DFT results

- InP, Bi(In), neutral charge state: r²SCAN separation between the bismuth atom and each of its 4 nearest phosphorus atoms 2.76 angstrom, spring constant along the Bi–P axis for each of the 4 nearest P atoms 4.5 eV/Å²